Computed values

When tetragonal P42/nmc HfO₂ with Be substituting 3.12% of the cation sites and charge-compensating vacancies on 1.56% of the O sites (clamped to the polar phase's (111) plane at 0% biaxial strain, in its own lowest orientation, one quasi-random Hf31BeO63 cell) is calculated with r2SCAN+rVV10 (remark: the tetragonal cell is distorted, and is tetragonal only on average), the mean in-plane stress (positive if tensile) is 1.3 GPa. We ran r2SCAN+rVV10 on tetragonal P42/nmc ZrO₂ with Sr substituting 6.25% of the cation sites and charge-compensating vacancies on 3.12% of the O sites (clamped to the polar phase's (001) plane at 0% biaxial strain, in its own lowest orientation, one quasi-random Zr30Sr2O62 cell) (remark: the tetragonal cell is distorted, and is tetragonal only on average) and found that its mean in-plane stress (positive if tensile) is 0.7 GPa.